compound	case	method	remark	transition level ε(2+/0) measured from the VBM [eV]	transition level ε(1−/3−) measured from the VBM [eV]	transition level ε(0/3−) measured from the VBM [eV]
aluminum-oxygen glass (40 at.% Al and 60 at.% O)	interstitial carbon, averaged over sites	r2SCAN	the same calculation in HSE06 failed its lab check; a learned potential made the glass	2.39	3.46	3.30